crystal; space group; case; method; remark; result
substitutional Ni at the Pt site 1.0 Å below the Si-terminated PtSi(011) surface; -; axes b < a < c; rev-vdW-DF2; -; "vertical position of Ni above the clean surface's outermost atoms -1.05 angstrom; Δr(Ni) relative to the lattice site 0.10 angstrom; shortest Ni–Si distance 2.25 angstrom; AIM atomic charge q_Ni -0.29 e; maximum host-atom displacement 0.15 angstrom"
α-quartz SiO2; P3221; C on Si's site next to interstitial Na, charge 0, C1 symmetry, local vibrational mode: the highest of 2, mainly a stretch of O-C; HSE06 at r²SCAN's lattice; its lab check passed, but had no case like this; mode frequency (harmonic) 1387 cm-1
glassy Ta2O5; -; one H2O molecule, at one cell's bottleneck, in a ring of 5 Ta and 5 O atoms, centred 1.7 Å from the nearest atom of the undisturbed glass, closest contact H to O 1.77 Å, at the transition state; r²SCAN+rVV10; "a learned potential made the glass; for the intact gas, which may also react with the glass; a lower path may be missing"; "maximum guest harmonic frequency in the frozen-host approximation 3560 cm-1; 2nd highest harmonic frequency of the guest (host atoms fixed) 3370 cm-1; 3rd highest harmonic frequency of the guest (host atoms fixed) 1520 cm-1; 4th highest harmonic frequency of the guest (host atoms fixed) 920 cm-1; 5th highest harmonic frequency of the guest (host atoms fixed) 710 cm-1; 6th highest harmonic frequency of the guest (host atoms fixed) 510 cm-1"
gas-phase reaction Y(NEt2)3 → Y(NEt2)2 + NEt2; -; -; PBE0-D3(BJ); not checked against measurements; "bond dissociation enthalpy, ΔH_298 345.9 kJ mol⁻¹; reaction entropy at 298 K and 1 bar 216 J/(mol K)"
interstitial Li at the 180° domain wall on (010) in polar orthorhombic (Pca21) Hf0.5Zr0.5O2; -; with the tetragonal pattern reversed and the polar layers in register, which is locally Pbca, cations ordered in planes that alternate along c, charge +1, defect at (0, 0, 0.5) of the non-polar parent's cell, one defect per 53 Å² of wall; r²SCAN+rVV10; "not checked against measurements; uncorrected for its images' field, which can attract the wall"; "defect–domain-wall binding energy (positive = attractive) -0.002 eV; absolute value of the defect energy difference between the two domains 0.000 eV"
bare W(110); -; "MoCl5 adsorbed on a full inhibitor layer of N,N-dimethylaniline (bound by PhNMe2 → C8H10N* + ½ H2; 2.0 per nm²), less one molecule per cell,, 1.48 nm² cell"; r²SCAN+rVV10; -; "shortest distance from the molecule's Cl to the surface's W 2.52 angstrom; shortest distance from the molecule's Mo to the surface's W 2.53 angstrom; height of the precursor's Mo relative to the undisturbed layer's topmost non-H atom -1.0 angstrom; net QTAIM (Bader) charge of the adsorbed species -1.97 e"
the third transition state in the aqueous cleavage of the Si-Si bond of Si(OSiH3)2(SiH3)-SiH3 (a cluster model of silicon under its native oxide) by OH⁻; -; "3 further explicit waters, etchant at 1 mol/L, associative path; at this point: H transfer"; ωB97M-V/SMD//B3LYP-D4; -; "IAO charge on the central Si atom 1.50 e; IAO atomic charge on the departing Si atom -0.10 e"
dissociation of adsorbed SiClOH into SiOH* and Cl* on Si-terminated Mo5Si3(110); -; -; rev-vdW-DF2; not checked against measurements; energy of reaction with all species adsorbed separately -0.33 eV
amorphous In-Ga-Zn oxide (In:Ga:Zn = 2:2:1); -; "H atom (neighbours Ga at 1.58 Å (which has 4 O); nearest O at 2.68 and 2.75 Å) at interstitial H (charge -1; as H on metal; nearest metals Ga at 1.6 Å, In at 2.7 Å, Zn at 2.8 Å, In at 3.1 Å and Ga at 3.5 Å)"; LAK on r²SCAN geometries; "such values missed their lab check, which had only other elements; a learned potential made the glass; usually not the lowest form at this charge; includes a lasting rearrangement of the glass"; "C_Q(²H) 0.069 MHz; ηQ 0.04"
low-density non-crystalline InGaZnO4 (mass density 5.24 g/cm³); -; "Zn atom (bonded to 4 O; to 3 O without the defect; 2.45 Å from the defect) at interstitial H (charge -1; as a hydroxyl; nearest metals Zn at 2.5 Å, In at 2.5 Å, In at 2.6 Å, Zn at 2.6 Å and In at 3.6 Å)"; LAK on r²SCAN geometries; "such values missed their lab check; a learned potential made the glass; metals trap two of the electrons, and in HSE06 such forms are almost never as stable as charge +1; includes a lasting rearrangement of the glass"; zinc-67 quadrupolar coupling C_Q -12.6 MHz
the gas-phase reaction MoO2I2 → MoO2I + I; -; -; CCSD(T)//PBE0-D3(BJ); not checked against measurements; ΔH_298K of reaction 279.7 kJ mol⁻¹
Si36N22C28H54 model of a-SiCN:H at 39 at% H; -; reaction Si-C + HBr → Si-Br + H-C of one molecule with one Si-C bond, at one 1.89 Å bond picked for a low transition state, with the attacked Si bonded to 1 H, 2 N and 1 C, and the leaving C to 1 H and 3 Si at angles of 99°, 112° and 124° to the bond; transition-state theory on r²SCAN+rVV10; "not checked against measurements; the glass is a bond-switching model; the highest of 2 saddles; no tunnelling or back reaction"; pre-exponential factor including the ZPE term at 900 °C (log10 of the value in s⁻¹) 12.8